Calculated properties

compound, symmetry, functional, formation energy per atom [eV per atom]
monoclinic CuVF4, P2_1, r2SCAN+U, -2.45
monoclinic Sr3Tm2Si5, P2_1/m, r2SCAN meta-GGA, -0.63
rhombohedral InSbSe3, R3m, r2SCAN+rVV10, -0.43
SrNbWO6, P42/mmc, r2SCAN meta-GGA, -2.83
orthorhombic LaCo2F7, Pnma, r2SCAN+U, -3.15
trigonal AgZn5C3, P-3, r2SCAN meta-GGA, 0.05
orthorhombic CaAlF5 (calcium pentafluoroaluminate), Cmcm, r2SCAN meta-GGA, -3.99
CuIrO3, P2/m, r2SCAN meta-GGA, -0.82